Sn3Sb (Pmmm); PBEsol; V/N 28.1 Å³/atom
Cr3YLiO8 (P3m1); PBE+U; total magnetic moment per atom 0.46 μB per atom
Mg2TiMnO6 (P4/mmm); LDA (remark: not the ground state); V/N 10.2 Å³/atom
Al2B3N4P (Imm2); MACE-MPA-0+D3(BJ) (machine-learned potential); θD from the mean sound velocity 956.0 K
Zn3K2P2Br2 (Ima2); PET-MAD-S 1.6 (machine-learned potential) (remark: without LO-TO splitting); highest optical phonon frequency at Γ 448 cm^-1
PbO (P42/mmc); PET-OMat-S (machine-learned potential); bulk elastic modulus 55 GPa; vs experiment: PbO (phase not stated): bulk modulus = 23.1 GPa
ZnMgO2 (R-3m), +2% [0001] uniaxial strain; HSEsol; computed energy band gap 3.88 eV; vs experiment: Mg0.5Zn0.5O (alloy): band gap = 4.5 eV (film)
LaLuTe6 (Amm2), +2.4% [100] uniaxial strain; PBE+D3(BJ); largest Lu–ligand distance in the first coordination shell 3.290 Å; mean strain normal to the load axis -0.890 %